At the HSE06 level, Na2AgRhCl6 [Fm-3m] shows a computed band gap of 2.36 eV.

At the revTPSS level, W2SeTe3 [Pm] (+2.25% biaxial strain in the (001) plane) shows a computed band gap of 0.00 eV.

According to PBEsol, ordered Mg0.5Cd0.5Te [No. 8] has a computed band gap of 1.40 eV.

According to HSE06+D3(BJ), TiSn3S6Te2 [No. 156] has a computed band gap of 0.00 eV.

At the r2SCAN level, Ba6Ni5S15 [No. 155] (remark: doubtful: a missing or small moment may come from starting with too little spin, or none) shows a computed band gap of 0.00 eV.

At the PBEsol level, Ga3AlP2As2 [Fmm2] shows a computed band gap of 1.13 eV.

At the HSE06 level, InPd6Te [No. 123] (+2% uniaxial strain along [110], other dimensions held) shows a computed band gap of 0.00 eV.

At the HSE06 level, Sc3Hf2N4 [R-3m] (+1% uniaxial strain along [0001], other dimensions held) shows a computed band gap of 0.00 eV.

According to DD-r2SCANH, ordered Mg0.5Cd0.5S0.5Se0.5 [No. 160] (+0.75% uniaxial strain along [0001]) has a computed band gap of 2.86 eV.

According to HSE06+D3(BJ), Sb3Se4 [No. 166] (-1.2% uniaxial strain along [11-20]) has a computed band gap of 0.00 eV.

At the HSE06 level, CsKMgPb [Amm2] (remark: doubtful: the gap is so narrow that the bands may be crossed or inverted) shows a computed band gap of 0.07 eV.

According to r2SCAN+D4, C8H18As2O4 [No. 12] has a computed band gap of 4.70 eV.